the reaction Ir(MeCp)(cod)* + O* → Ir(cyclo[C(CH2)CHCHCHCH])(cod)* + OH* on Ir(111) precovered with 5.0 O per nm² (1.61 nm² cell, cod: 1,5-cyclooctadiene) was studied in harmonic transition-state theory on rev-vdW-DF2 (remark: this method missed its lab check on clean surfaces' barriers; may be too fast, as any rise to the separated fragments isn't counted), where its lg(k_f/s⁻¹) at 200 °C, site-normalised, unit coverages equals -1.3, its lg(k_f/s⁻¹) at 300 °C, site-normalised, unit coverages equals 1.2 and its lg(k_f/s⁻¹) at 400 °C, site-normalised, unit coverages equals 2.9.

F_O in a-InGaZnO₄ (at an O site originally bonded to Ga at 1.90 Å, Zn at 2.13 Å, In at 2.18 Å, In at 2.25 Å, Fermi level at the conduction band minimum, against ½F2 and ½O2) was studied in HISS (remark: a learned potential made the glass; not checked against measurements; one site in one model), where its E_f (q = +1) equals -0.40 eV.

ZrCl₄* → ZrCl₃* + Cl* on D0₂₃-ZrAl₃(110), Al-terminated was studied in optB88-vdW//rev-vdW-DF2 (remark: this method puts whole depositions too far uphill), where its ΔE of reaction with adsorbates at infinite separation equals 0.49 eV.

An O atom (bonded to 1 In and 3 Zn; 3.37 Å from the defect) at interstitial H (charge -1; as a hydroxyl; nearest metals Zn at 2.5 Å, Zn at 2.5 Å, Zn at 2.5 Å, Zn at 2.6 Å and Zn at 3.1 Å) in a-InZnO (In:Zn = 1:5) was studied in LAK on r²SCAN geometries (remark: such values missed their lab check; a learned potential made the glass; it may ionize in a larger cell; metals trap two of the electrons, and in HSE06 such forms are almost never as stable as charge +1), where its ¹⁷O quadrupolar coupling constant C_Q equals -2.55 MHz.

the reaction CH3C* → CH3* + C* on Al-terminated NiAl(100) was studied in harmonic transition-state theory on rev-vdW-DF2 (remark: this method missed its lab check on barriers), where its log10 of the forward rate constant in s⁻¹ at 200 °C equals -1.9, its log10 of the forward rate constant in s⁻¹ at 300 °C equals 0.7, its log10 of the forward rate constant in s⁻¹ at 400 °C equals 2.5 and its log10 of the reverse reaction rate per site in s⁻¹ at unit coverages and 300 °C equals -5.3.

Within DD-PBE0 + transition-state theory with r²SCAN prefactors, interstitial H in amorphous In-Ga-Zn oxide (In:Ga:Zn = 1:2:1) (171-atom sample no. 2) (remark: a learned potential made the glass; the activation energy is too high, to judge by measurements) is found to have a base-10 logarithm of the defect diffusivity in cm²/s at 100 °C in the +1 charge state of -18.5, a base-10 logarithm of the defect diffusivity in cm²/s at 200 °C in the +1 charge state of -15.1, a base-10 logarithm of the defect diffusivity in cm²/s at 300 °C in the +1 charge state of -12.9 and a base-10 logarithm of the defect diffusivity in cm²/s at 400 °C in the +1 charge state of -11.4.

An O atom (bonded to 3 Ga; 3.96 Å from the defect) at an O vacancy holding one H (charge -1; as H on metal; the missing O was bonded to 1 In and 2 Ga; nearest metals Ga at 1.7 Å, In at 1.8 Å, Ga at 2.2 Å, Ga at 3.2 Å and Ga at 3.3 Å) in a-InGaO (In:Ga = 1:5) was studied in r2SCAN (remark: not checked against measurements; a learned potential made the glass; metals trap two of the electrons, and in HSE06 such forms are almost never as stable as charge +1; without the cell's charged background, about 0.2 eV higher per unit of positive charge; with the core hole its sign may differ), where its O 1s binding energy shift without final-state effects, relative to the O average in the defect-free film equals -0.65 eV and its O 1s BE shift (initial state only, same atom, defective minus pristine) equals -0.03 eV.

The recoil ejection of Cu from the surface of clean Cu(111) surface after addition of 1.5 H/nm² (kick along the outward normal to the Cu atom, which has 9 Cu-Cu and 1 Cu-H bonds to the surface and lies 0.96 Å below the highest atom, 0.66 nm² cell at 0 K, one trajectory after a recoil of 4.851 eV, the departing fragment being the kicked atoms with any ligands that hung on them, less any that have broken away) was studied in r²SCAN molecular dynamics, where its m_sph of the departing fragment at t = 13.99 fs equals 0.00 Bohr magnetons, its m_sph of the departing fragment at t = 27.19 fs equals 0.00 Bohr magnetons, its m_sph of the departing fragment at t = 42.59 fs equals 0.00 Bohr magnetons, its m_sph of the departing fragment at t = 60.19 fs equals 0.00 Bohr magnetons, its m_sph of the departing fragment at t = 82.19 fs equals 0.00 Bohr magnetons and its m_sph of the departing fragment at t = 108.59 fs equals 0.00 Bohr magnetons.

Within r²SCAN+rVV10, the etch step (*C)2CH2 → the surface without it + CH2(g) (CH2 leaving; once the site has reacted with 1 H2) on diamond(111), with one H on each top C atom (0.88 nm² cell) is found to have a ΔE_ZPE‡ of -0.30 eV and a zero-point contribution to the reaction energy, to separated products of -0.40 eV.

Within r2SCAN, Be on Si's site at the Si core of the 90° Shockley partial in SiC (space group F-43m) (Burgers vector 1/6⟨112⟩, line along ⟨110⟩, glide plane (111), core structure: glide set, with the double-period reconstruction, one defect per 12.3 Å of line) (remark: this method missed its lab check in Si) is found to have a defect–dislocation binding energy at midgap E_F, q = 0 at the core and q = -1 in the bulk, positive for attraction of 2.82 eV and an E_b to the dislocation (q = 0, E_b > 0 attractive) of 3.50 eV.

Within RPBE-D3//r²SCAN+rVV10, F₂ on GaN(0001) with the top Ga atoms 75% OH- and 25% H₂O-covered (coverage 0.95 per nm², reacted: split into 2 × F (on Ga), 1 F-F bond opened) (remark: not checked against measurements; the slab has an unscreened polarization field; the surface is metastable, as it has a lower form; other products may be lower) is found to have a reactive adsorption energy from the gas (negative if exothermic) of -2.06 eV.

Ir(CH₂CHCH₂)(CO)₃ + CH₃OH → IrH(CH₂CHCH₂)(CH₃O)(CO)₃ (gas phase, oxidative addition) was studied in ωB97M-V//ωB97X-D3(BJ) (remark: this method missed its lab check on transition metals' reaction enthalpies), where its enthalpy change of the reaction at 298 K equals 57.6 kJ mol⁻¹, its Gibbs free energy of reaction at 100 °C and 1 bar equals 116.5 kJ mol⁻¹, its Gibbs free energy of reaction at 200 °C and 1 bar equals 132.8 kJ mol⁻¹, its Gibbs free energy of reaction at 300 °C and 1 bar equals 149.1 kJ mol⁻¹ and its Gibbs free energy of reaction at 400 °C and 1 bar equals 165.2 kJ mol⁻¹.